We ran B3LYP+SOC on Al2GeTe (I-42d) and found that its calculated energy band gap is 2.09 eV.
When ZrSc2N3 (P-3m1) is calculated with WC, the calculated energy band gap is 0.00 eV.